{"compound": "Nb4W2Mo3 (11-20)", "space_group": "P-3m1, #164", "system": "slab thickness = 6.8 Å", "method": "PBEsol", "surface energy [J/m2]": 3.06}
{"compound": "Nb5Se4 (1 0 1)", "space_group": "I4/m, #87", "system": "slab thickness = 6.4 Å", "method": "SG4", "remark": "doubtful: it includes the strain energy of another functional's geometry", "surface energy [J/m2]": 1.49}